Calculated properties

At the HSE06 level, Cd-site Ge (Ge_Cd) in wurtzite cadmium sulfide shows a d_NN(Ge–S) at q = +2 of 2.25 Å and a displacement of Ge from the lattice site in charge state +2 of 0.01 Å.